| Formula | Symmetry | System | Theory | Remark | Volume [Å³/atom] |
|---|---|---|---|---|---|
| BaCrSb2 | I4/mmm | -1.5% uniaxial strain along [001] | PBEsol | - | 28.4 |
| ordered Hf0.25Zr0.25Ti0.5O2 | P422 | - | MACE-MPA-0 (machine-learned potential) | - | 10.8 |
| ordered Sn0.5Ge0.5N | R3m | - | LDA | doubtful: it relaxed to a cell whose proportions differ from the given one's by over 8% | 15.6 |
| Zr4Al3 | P6/mmm | -2.4% biaxial strain in the (0001) plane | PBEsol | - | 18.7 |